| Compound | Symmetry | System | Functional | Remark | Result |
|---|---|---|---|---|---|
| wurtzite-structure (B4) CoO(0001) with 5.7 bridging OH per nm², standing in for the native oxide of cobalt | - | (cyclopentadienyl)trimethoxohafnium adsorbed, 1.40 nm² supercell | transition-state theory on HSE06-D3(BJ)//r2SCAN+rVV10 | not checked against measurements; includes a rearrangement of the surface | Arrhenius activation energy of molecular desorption at 250 °C 1.94 eV; log10 of the rate constant for non-dissociative desorption in s⁻¹ at 150 °C 0.5; log10 of the rate constant for non-dissociative desorption in s⁻¹ at 250 °C 5.0; log10 of the rate constant for non-dissociative desorption in s⁻¹ at 350 °C 7.9; log10 of the rate constant for non-dissociative desorption in s⁻¹ at 450 °C 10.1 |
| Ta₄N₅ | I4/m | Cu impurity, rich limits from the elemental reference phases or the onset of spontaneous vacancy formation, neglecting secondary compound phases | RPBE on r2SCAN geometries | not checked against measurements; this route is in doubt | equilibrium activation energy for diffusion by the interstitial mechanism, relative to its most stable site (Ta-rich limit) 5.11 eV; equilibrium activation energy for diffusion by the interstitial mechanism, relative to its most stable site (N-rich limit) 5.24 eV |
| amorphous Si₃N₄ surface with 4.3 NH₂ nm⁻² and 4.3 NH nm⁻² | - | reaction RuCpEt(CO)2 → Ru(C5H5)Et(CO)* + CO (RuCpEt(CO)2 = dicarbonyl(cyclopentadienyl)(ethyl)ruthenium) at a full inhibitor layer of acetic acid (bound by AcOH + NH2* → C2H3O2* + NH3; 4.3 per nm²), less one molecule per cell,, 1.16 nm² supercell | r2SCAN+rVV10 | an unconfirmed saddle; one patch of a glass that a learned potential made; the slab has a lower form | reacting Ru–N bond distance at the saddle point 2.71 Å; reacting Ru–C bond distance at the saddle point 2.78 Å |
| gallium nitride | P6₃mc | Ti substituting for Ga at a c-type threading screw dislocation (TSD), Burgers vector b = [0001], ξ ∥ [0001], most stable core structure found, defect spacing of 10.4 Å along the dislocation line | HSE06 on r2SCAN geometries | the same calculation in r2SCAN missed its lab check in Si | binding energy to the dislocation in charge state +1 (positive = attractive) 0.96 eV |
| a-InGaZnO₄ cooled at a rate of 270 × 10¹² K/s | - | In atom (bonded to 5 O; 3.43 Å from the defect) at interstitial H (charge +1; as a hydroxyl; nearest metals In at 2.7 Å, Zn at 2.8 Å, In at 2.8 Å, In at 3.1 Å and In at 3.1 Å) | LAK on r2SCAN geometries | such values missed their lab check, which had only other elements; a learned potential made the glass; includes a lasting rearrangement of the glass | ¹¹⁵In quadrupolar coupling constant C_Q 308 MHz |
| bare Cu(111) | - | reaction SiMe2(NMe2)2 → SiMe2(NMe2)* + NMe2* (SiMe2(NMe2)2 = bis(dimethylamino)dimethylsilane), 0.88 nm² cell | r2SCAN+rVV10 | not checked against measurements | reaction energy from the separated reactants to the adsorbed products -0.55 eV |
| gaseous In(NH2NH)F2 | - | - | ωB97X-D3(BJ) | - | dipole moment 5.01 D |
| h-BN | P63/mmc | Rh on B's site | DD-RSH-CAM | a charge may not be stable | q_max (stable charge states) 2 e |
| zinc oxide | P6₃mc | I2 stacking fault on (0001) | LDA on r2SCAN geometries | the same calculation in r2SCAN missed its lab check | fault energy per unit area 51.5 mJ/m² |
| cubic diamond (carbon) | - | nearest-neighbor B_C–Al_C pair, most stable geometry for each charge state | DD-r2SCAN | - | P_min (q = -1, EF at VBM), lowest principal value of the elastic dipole tensor Pij (P > 0 for expansion) 25.5 eV; P2 (principal elastic dipole components ordered P1 ≤ P2 ≤ P3, positive = expansive), q = -1, EF = E_VBM 37.8 eV; largest principal value of the elastic dipole tensor in charge state -1 with the Fermi level at the VBM (positive for lattice expansion) 37.8 eV |
| RuCp2 adsorbed on Al-terminated RuAl(100) | - | - | r2SCAN+rVV10//rev-vdW-DF2 | the same calculation in rev-vdW-DF2 missed its lab check on binding energies | adsorption free energy in the harmonic approximation at 200 °C and 10 Pa 0.59 eV; adsorption free energy in the harmonic approximation at 300 °C and 10 Pa 0.83 eV; adsorption free energy in the harmonic approximation at 400 °C and 10 Pa 1.06 eV |
| H_i in a-In-Ga-Zn-O (In:Ga:Zn = 5:1:3) | - | - | HSE06 (relaxed in HSE06) | a learned potential made the glass; not checked against measurements; the RPA puts such levels lower in energy; some of its traps are shallow in r2SCAN, and may ionise in a larger cell | standard deviation of the (+1/-1) charge transition level over sites 0.18 eV; site-to-site standard deviation of the +1/-1 thermodynamic transition level, allowing any energy-lowering hop in each charge state 0.21 eV |
| Si0.5Ge0.5(100)-(2×1), with one H on each dimer atom | - | F atom (bonded to Si of the surface; F-surface Si 1.65 Å) of reacted ClF3 (split into Cl (on Si) and 3 × F (on Si)), coverage 0.82 per nm² | PBEsol ΔSCF on r2SCAN+rVV10 geometries | one random arrangement of the alloy; other products may be lower | F 1s core ionization energy (relative to the vacuum level of the surface with no adsorbate, calibrated using one experimental peak) 690.22 eV |
| amorphous ZrO₂/amorphous Al₂O₃ heterostructure | - | Zr atom (bonded to 7 O at 2.02 to 2.43 Å; 0.4 Å into the amorphous ZrO2 from the interface) in a stack | r2SCAN ΔSCF on HSE06 geometries | atoms' shifts narrowly missed their lab check; one small model of the interface | Zr 3d binding energy shift relative to the average inside the amorphous ZrO₂ 0.40 eV |
| gas-phase reaction TeH(NEt2) → TeH(NHEt) + C2H4 | - | - | ωB97M-V//PBE0-D3(BJ) | not checked against measurements | ΔH‡ (298 K), one step 273.9 kJ/mol; GTS − G_reactants at 298 K and 1 bar, single step 272 kJ/mol; GTS − G_reactants at 500 K and 1 bar, single step 271 kJ/mol; GTS − G_reactants at 700 K and 1 bar, single step 271 kJ/mol |
| aqueous cleavage of the Si-O bond of Si(OH)2F-OSiH3 (a cluster model of SiO2) by water (helped by NH4⁺) | - | 3 added explicit waters, c(etchant) = 1 mol/L, along the associative path | ωB97M-V/C-PCM//B3LYP-D4 | this method missed its lab check | activation free energy at 25 °C (largest rise from the reactants or any earlier minimum) 67.6 kJ/mol; log10(k_Eyring/s⁻¹) per bond at 25 °C with 1 mol/L etchant 1.0 |